First-principles data

DFT (PBEsol) predicts that CrNiSn [F-43m, #216] (remark: not the ground state) has a N(E) within ~0.2 eV of EF of 1.136 states/eV per atom, an average vF of 1.229 10⁵ m/s, a spin polarization ratio near the Fermi energy of 68.69 %, a Hill-averaged shear modulus GH of 46.12 GPa, a VRH Young's modulus of 122.4 GPa and an elastic stiffness constant C11 of 181.1 GPa.
PBEsol+DMFT predicts that Co4PtNi4 [I4/mmm, #139] (-1.2% uniaxial strain along [100]) has a calculated energy band gap of 0.00 eV.
SCAN gives MgSc2Rh [P4/mmm] a volume of 19.8 Å3/atom.
HSE06+D3(BJ) predicts that C6H4ClN3 [Fdd2] has a calculated energy band gap of 4.30 eV.
r2SCAN meta-GGA gives CsTlRuBr6 [P4_2/mmc, #131] a net magnetic moment μ of 0.22 μB/atom.
HSEsol predicts that V6WSi [Pm-3, #200] has a volume of 13.0 Å3/atom.
DFT (PBEsol) gives Mg3MoN3 [Cmcm, #63] a N(E) within ~0.4 eV of EF of 0.131 states/eV per atom.
DFT (PBEsol) gives Mn2Rh5Cu [I4/mmm, #139] (remark: not the ground state) a cell length a of 5.311 Å, a unit cell dimension c of 7.373 Å, a density ρ of 10.99 g/cm^3, a ⟨dNN⟩ of 2.631 Å, a minimum first-shell coordination distance d_min of Cu of 2.631 Å and a maximum first-shell bond length around copper of 2.655 Å.
rMS-RPBEl predicts that TiW2Mo4Al [R3m, #160] (R3m order with 50% unlike pairs) has a N(E) within ~0.4 eV of EF of 0.861 states/eV per atom.
WC gives Ge2C3 [R3m] (at 2 GPa) a calculated energy band gap of 0.00 eV.
HSE06 hybrid DFT predicts that TaSn2S2Se4 [P3m1, #156] has a N(E) within ~0.2 eV of EF of 0.190 states/eV per atom.
PBEsol+DMFT predicts that LaCu3O4 [Pm-3n, #223] (at 12 GPa) has a largest paramagnetic-state d-shell local moment at long times of 0.143 μ_B, a largest instantaneous d-electron local moment of 0.646 μ_B and a quasiparticle mass enhancement factor m*/mb of 1.337.